DFT results

DD-PBE0 on HSE06 geometries predicts that a Ta-for-Hf substitution in ferroelectric orthorhombic HfO2 (charge -1, spin 1, about C1 symmetry, nucleus: Hf with 7 O at 2.05 to 2.23 Å, 3.42 Å from the atom with the most spin, mean of 2 alike) (remark: the electron may be partly the host's own) has a spin density integrated over the atom's Voronoi cell of 0.012 electrons.